formula; space group; case; theory; remark; formation energy [eV]
rhombohedral Y8CTe3S3; R-3m; neutral yttrium monovacancy (5-fold site), 30-atom cell, from the pure elements; PET-OMAD-S (machine-learned potential); -; 2.00
tetragonal SnLaMg; I4/mmm; neutral lanthanum monovacancy, 30-atom cell, from the pure elements; hybrid DFT (HSE06); doubtful: it includes the strain energy of another functional's geometry; 3.81
Y2NiGe3; P6/mmm; neutral Ge-on-Ni antisite, 24-atom cell, from the pure elements; DFT (r2SCAN); doubtful; 2.05
Ti5TaAl2C4; P-3m1; neutral C vacancy (next to 6 Ti), 48-atom cell, from the pure elements; hybrid DFT (HSE06); doubtful: it includes the strain energy of another functional's geometry; 2.73
cubic FeK2O6I; Fm-3m; neutral oxygen monovacancy, 40-atom cell, from the pure elements; r²SCAN+rVV10; not the ground state; 1.57
Sr3HfNb2O9; P4/mmm; neutral Nb vacancy, 30-atom cell, from the pure elements; hybrid DFT (HSE06); doubtful: it includes the strain energy of another functional's geometry; 5.87
Ba2InTe4; P21/m; neutral Te-on-In antisite, 28-atom cell, from the pure elements; hybrid DFT (HSE06); doubtful: it includes the strain energy of another functional's geometry; 2.24
In3GaN2As2; Cm; neutral In-on-Ga antisite, 48-atom cell, from the pure elements; DFT (PBEsol); -; 0.63
tetragonal Ac3O4I; P4/mmm; neutral xenon interstitial, 32-atom cell, from the pure elements; DFT-LDA; doubtful: it includes the strain energy of another functional's geometry; 2.24
monoclinic Al2Ga4Ca3; C2/m; neutral calcium monovacancy (12-fold site), 27-atom cell, from the pure elements; DFT-LDA; doubtful: it includes the strain energy of another functional's geometry; 2.80
monoclinic Zn2SeTe; Cm; neutral selenium monovacancy (site 1 of 3), 36-atom cell, from the pure elements; DFT (r2SCAN); doubtful: it includes the strain energy of another functional's geometry; 3.68
tetragonal Nb3Zr3C2N4; P4mm; neutral niobium monovacancy (site 2 of 3), 48-atom cell, from the pure elements; DFT (PBEsol); doubtful; 3.96
trigonal WNbSi3C5; P3m1; neutral copper interstitial, 40-atom cell, from the pure elements; PET-OMAD-S (machine-learned potential); doubtful: the cells may differ in a second way, such as a distortion that only some of them made, so their differences needn't come from the stated change; -0.58
Ca2MgAg3Al4; P-4m2; neutral Al-on-Ag antisite (5-fold site), 30-atom cell, from the pure elements; DFT (r2SCAN); doubtful: it includes the strain energy of another functional's geometry; -0.18
Ta2Ru3In; P4/mmm; neutral Ta vacancy, 24-atom cell, from the pure elements; PET-OMAD-S (machine-learned potential); -; 2.07
cubic CoCr3; Pm-3n; neutral cobalt on the chromium site, 32-atom cell, Cr-rich; DFT (PBEsol); -; -0.03
cubic BiGaZn; F-43m; neutral bismuth on the gallium site, 24-atom cell, from the pure elements; optB88-vdW; doubtful; 0.62
MgIr2In; Fm-3m; neutral In vacancy, 32-atom cell, from the pure elements; DFT (PBEsol); doubtful; 4.30
monoclinic ZrBaSiO5; C2/c; neutral hydrogen interstitial, 32-atom cell, from the pure elements; DFT (r2SCAN); -; 2.51
BaPbZr2O6; Cm; neutral H interstitial, 30-atom cell, from the pure elements; hybrid DFT (HSE06); doubtful: it includes the strain energy of another functional's geometry; 1.67
tetragonal CdBa2Se2F2; P-4m2; neutral barium monovacancy, 28-atom cell, from the pure elements; DFT (r2SCAN); -; 7.83
monoclinic Zn3CdS3Te; Cm; neutral tellurium interstitial, 32-atom cell, from the pure elements; hybrid DFT (HSE06); doubtful: it includes the strain energy of another functional's geometry; 2.33
orthorhombic Si8C7Ge; Pmm2; neutral silicon monovacancy (site 4 of 6), 32-atom cell, from the pure elements; MACE-MPA-0 (machine-learned potential); -; 5.15
vacancy-ordered double perovskite Cs2TeBr6; -; neutral tellurium monovacancy, 36-atom cell, from the pure elements; DFT (PBEsol); -; 3.53